DFT results

Ni7Pt (space group Fm-3m), (110) surface by DFT (r2SCAN) => WF 4.58 eV
W$_{2}$Re$_{2}$Al$_{3}$(0 0 1) (space group I4/mmm) by DFT (r2SCAN) => WF 3.08 eV